NiZnLa2Sb2 (space group P-6m2, #187) | PET-OMat-S (machine-learned potential) | softest optical mode frequency at q = 0 (negative if unstable) -54.34 cm^-1
Z-phase CrTaN (space group P4/nmm, #129), under biaxial strain of +1.5% in the (001) plane, other dimensions fixed | MACE-MPA-0 (machine-learned potential) | softest optical mode frequency at q = 0 (negative if unstable) 68.78 cm^-1
PbBeSb2 (space group I-42d, #122), +2% (100) biaxial strain | PET-OMAD-S (machine-learned potential) | softest optical mode frequency at q = 0 (negative if unstable) 45.57 cm^-1
SnInZn2Pd4 (space group P4/mmm, #123) | PET-OMAD-S (machine-learned potential) | softest optical mode frequency at q = 0 (negative if unstable) 55.47 cm^-1